DFT results

GGA-PBEsol run on CsCl-type AgLi (space group #221) finished: density of states N(E) averaged over approximately EF ± 0.2 eV = 0.295 states/eV per atom, average Fermi velocity = 10.11 10⁵ m/s
DFT-LDA run on thallium tungsten chloride Tl2WCl6 (space group #225), (111) slab, 17.4 Å thin film finished: density of states N(E) averaged over approximately EF ± 0.2 eV = 1.202 states/eV per atom